{"compound": "Ti16C5N3", "space_group": "Cm, #8", "method": "r2SCAN", "bulk modulus [GPa]": 166}
{"compound": "Zr7Co4As8", "space_group": "F-43m, #216", "method": "r2SCAN", "bulk modulus [GPa]": 116}
{"compound": "L21 Ru2NbAl", "method": "r2SCAN", "bulk modulus [GPa]": 248}
{"compound": "Sc2ZrRu2Zn2", "space_group": "I4/mmm, #139", "method": "PBEsol", "bulk modulus [GPa]": 116}
{"compound": "Li2La2Ge3", "space_group": "Cmcm", "method": "r2SCAN", "bulk modulus [GPa]": 62}
{"compound": "PbBe4Hf4Te4", "space_group": "C2/m, #12", "method": "r²SCAN+rVV10", "bulk modulus [GPa]": 65}
{"compound": "RbGa2Al5O2N6", "space_group": "Cmc2_1, #36", "method": "r²SCAN+rVV10", "bulk modulus [GPa]": 138}
{"compound": "SnGe2O6", "space_group": "P4_2/mnm, #136", "method": "r²SCAN+U", "bulk modulus [GPa]": 234}
{"compound": "SrAg6As2", "space_group": "P4/mmm", "method": "r2SCAN", "bulk modulus [GPa]": 73}
{"compound": "erbium dichloride", "space_group": "R3m, #160", "method": "r²SCAN+D4", "bulk modulus [GPa]": 25}
{"compound": "InN", "space_group": "P42/mnm", "method": "r²SCAN+rVV10", "bulk modulus [GPa]": 133, "measured": "InN (wurtzite, P63mc): bulk modulus 144 GPa (X-ray diffraction)"}
{"compound": "Zn4Ta2O9", "space_group": "C2/c, #15", "method": "r2SCAN", "bulk modulus [GPa]": 159}
{"compound": "LiTa3O8", "space_group": "C2/c, #15", "method": "r2SCAN", "bulk modulus [GPa]": 120}
{"compound": "FePt2Zn", "space_group": "P4/mmm, #123", "method": "r2SCAN", "bulk modulus [GPa]": 207}
{"compound": "V6WRu", "space_group": "I4/mmm, #139", "method": "r2SCAN", "bulk modulus [GPa]": 230}
{"compound": "La3B3N", "space_group": "P-1, #2", "method": "r2SCAN", "bulk modulus [GPa]": 67}
{"compound": "HgCdF4", "space_group": "P4/mmm, #123", "method": "r²SCAN+rVV10", "bulk modulus [GPa]": 114}
{"compound": "NaSr8Cu3(AsO4)7(SO4)", "space_group": "P1, #1", "method": "r²SCAN+U", "bulk modulus [GPa]": 56}
{"compound": "GeSi39C40", "space_group": "P3m1, #156", "method": "r2SCAN", "bulk modulus [GPa]": 225}
{"compound": "BaPd4Ge12", "space_group": "Im-3", "method": "r2SCAN", "bulk modulus [GPa]": 95}
{"compound": "Mg3SiO", "space_group": "P4/mbm, #127", "method": "r²SCAN+rVV10", "bulk modulus [GPa]": 87}
{"compound": "Ca3LaAsTe2Se", "space_group": "R3m", "method": "r²SCAN+rVV10", "bulk modulus [GPa]": 49}
{"compound": "NaBa7Bi3Se3", "space_group": "R3", "method": "r2SCAN", "bulk modulus [GPa]": 27}
{"compound": "LaTh2ON3", "space_group": "Pnma, #62", "method": "r²SCAN+rVV10", "bulk modulus [GPa]": 133}
{"compound": "Li4Sr2YAlSiN6", "space_group": "Cm, #8", "method": "r2SCAN", "bulk modulus [GPa]": 98}
{"compound": "Ba20O19(O2)", "space_group": "I4/m, #87", "method": "r2SCAN", "bulk modulus [GPa]": 75}
{"compound": "W3MoN6", "space_group": "P6_3/mcm, #193", "method": "PBEsol", "bulk modulus [GPa]": 274}
{"compound": "Co3Ga3Ge", "space_group": "R-3m, #166", "method": "r2SCAN", "bulk modulus [GPa]": 164}
{"compound": "Ca2AgCd3As4", "space_group": "P-3m1", "method": "r2SCAN", "bulk modulus [GPa]": 56}
{"compound": "ZrOsIrAl", "space_group": "F-43m", "method": "r2SCAN", "bulk modulus [GPa]": 233}
{"compound": "Sr2CaO3", "space_group": "Fddd, #70", "method": "r²SCAN+rVV10", "bulk modulus [GPa]": 103}
{"compound": "Mn3Re2O10", "space_group": "R-3m, #166", "method": "r²SCAN+rVV10", "bulk modulus [GPa]": 20}